{"compound": "initially bare ZrN(100), after adsorbing 2.4 O per nm²", "system": "0.84 nm² cell", "method": "r2SCAN+rVV10", "remark": "a rebuilt layer, which a real surface needn't reach; from a provisional projection", "mean O-Zr ICOHP (added O bonded to 2 Zr) [eV]": -6.19, "mean O-Zr bond order ICOBI (added O bonded to 2 Zr)": 0.93}